Computed values

NbW3S4Se4 (Cm), sheet, 1 layer / r2SCAN+D3(BJ) / N(E) within ~0.2 eV of E_F 0.351 states/eV per atom
monoclinic ordered GaAs0.8Sb0.2 (Cm), neutral Ga-on-As antisite defect (site 2 of 4), 30 atoms per supercell, pure elements as reference / GGA-PBE (remark: doubtful) / formation energy E_f 1.66 eV
rhombohedral Ag2Al5 (R-3m) / vdW-DF-cx / N(E) within ~0.4 eV of E_F 0.323 states/eV per atom
hexagonal Li2Pt(11-20) surface (P6/mmm), 8.3 Å slab / r²SCAN (remark: doubtful: it includes the strain energy of another functional's geometry) / surface energy γ 0.92 J/m^2
orthorhombic ordered W0.5Mo0.5(010) surface (Imma), 4.4 Å slab / CHGNet 0.3.0 (machine-learned potential) / surface energy γ 2.03 J/m^2
orthorhombic RuIrO4(010) surface (Cmmm), 12.6 Å slab / GGA-PBEsol / N(E) within ~0.2 eV of E_F 0.562 states/eV per atom
epsilon-AuSn2, neutral vacancy on the Sn sublattice (site 1 of 2), tin-rich, 24 atoms/cell / MACE-MPA-0 (machine-learned potential) / formation energy E_f 0.74 eV
Ta2WPtSi3Ge (Pm) / PET-OMat-S (machine-learned potential) (remark: doubtful: the cell and its end members may not have kept one structure) / mixing energy relative to Ta2WPtSi4 and Ta2WPtGe4 in the Pm structure -14.37 meV per atom
MoVS4 (P-3m1) / PBE+D3(BJ) / lattice parameter a 3.143 Å / length of lattice vector c 23.64 Å
tetragonal ordered Cd0.5Hg0.5Te (P-4m2), neutral Hg-on-Cd antisite defect, 32 atoms per supercell, pure elements as reference / PET-OMAD-S (machine-learned potential) / formation energy E_f 0.49 eV
trigonal Ta4NbVC2N4 (P3m1) / MACE-MPA-0 (machine-learned potential) / G_Hill 110.9 GPa / VRH Young's modulus 298.4 GPa / C11 552.1 GPa / C12 241.9 GPa / C13 182.8 GPa / C33 565.2 GPa
monoclinic Ta5NbS4O4 (Pm) / GGA-PBE (remark: doubtful: the cell and its end members may not have kept one structure) / mixing energy relative to Nb3S2O2 and Ta3S2O2 in the Pm structure -3.912 meV per atom
Cs2MnH5F (I4mm) / revPBE / magnetic moment per atom 0.33 Bohr magnetons per atom
orthorhombic KNaTaNbO6 (Pmmm) / revPBE / formation enthalpy -2.50 eV per atom
Ge3Si (R3m), (11-20) surface, 6.0 Å film, hydrogen-capped / GGA-PBE / ionization potential 4.52 eV
Hf3Ge2 (P4/mbm), Nb substituting for Hf (4-fold site), 1 in 18 / GGA-PBE / lattice parameter a 7.125 Å / length of lattice vector c 3.709 Å / average distance from the dopant site to its 4 nearest neighbors 2.782 Å / relative change in volume per atom -0.655 %
tetragonal ThOs2Si2(100) surface (I4/mmm), 4.2 Å slab / GGA-PBEsol / workfunction 4.62 eV
cubic Pt (platinum) (Fm-3m), (001)-oriented surface, 13.7 Å slab / GGA-PBE / N(E) within ~0.2 eV of E_F 1.873 states/eV per atom
WSSe (P-3m1), sheet, 1 layer / PBE+D3(BJ) (remark: doubtful) / conduction band minimum below the vacuum level 3.94 eV
NbFeCoSi (F-43m), (110) surface, 6.2 Å film / GGA-PBEsol (remark: doubtful) / maximum local spin moment 0.411 μB
monoclinic Cd2P3I(001) surface (C2/c), 14.7 Å slab / r2SCAN+rVV10 (remark: doubtful: a missing or small moment may come from starting with too little spin, or none) / workfunction 5.06 eV
cubic LiPt7 (Fm-3m), substitutional Ni on the Pt site (next to 2 Li and 10 Pt), 1/28 substitution / DFT-LDA (remark: doubtful: it includes the strain energy of another functional's geometry) / energy of substitution 0.25 eV
hcp cobalt (P63/mmc) / GGA-PBE (remark: doubtful) / mean Fermi speed 3.360 10⁵ m/s
9R-zinc(II) sulfide(11-20) surface, 3.8 Å slab / HSE / calculated energy gap 4.23 eV [experiment: bulk ZnS (phase not stated): band gap = 3.54 eV (300 K, direct)]
monoclinic ordered CdSe0.25Te0.75 (Pm), substitutional Al on the Cd site (site 2 of 4), 1/16 substitution / r²SCAN / lattice parameter a 7.438 Å / b-axis length 4.574 Å / length of lattice vector c 7.887 Å / average distance from the dopant site to its 4 nearest neighbors 2.581 Å / relative change in volume per atom -0.142 %
β-YDS(110) surface, 5.4 Å slab / DFT-LDA / calculated E_g (direct) 3.482 eV
tetragonal ordered CdSe0.5Te0.5 (P-4m2), substitutional As on the Te site, 1-in-8 doping, with -2.4% equibiaxial strain parallel to (001) / GGA-PBEsol / calculated widest band gap in the vicinity of the Fermi level 0.282 eV / calculated energy gap between occupied and unoccupied states 0.000 eV
orthorhombic PdNiGeSi(100) surface (Pmn21), 6.9 Å slab / GGA-PBEsol / surface energy γ 1.63 J/m^2
B2 MgAg (Pm-3m) / GGA-PBEsol / formation enthalpy -0.25 eV per atom [experiment: formation enthalpy = -9.2 kcal/mol, or -0.199 eV/atom (298 K)]
monoclinic CaCd2C3N6(010) surface (C2/m), 5.3 Å slab / DFT-LDA (remark: doubtful: it includes the strain energy of another functional's geometry) / surface energy γ 0.71 J/m^2
trigonal ordered WS1.5Se0.5 (P3m1), neutral vacancy on the W sublattice (next to 3 S and 3 Se), calculated in a cell of 24 atoms / GGA-PBE (remark: doubtful: the moment doesn't fit the electron count, so bands are partly filled on this k-mesh) / calculated energy gap between occupied and unoccupied states 0.000 eV
orthorhombic iron ditelluride / AM05 / N(E) within ~0.2 eV of E_F 0.147 states/eV per atom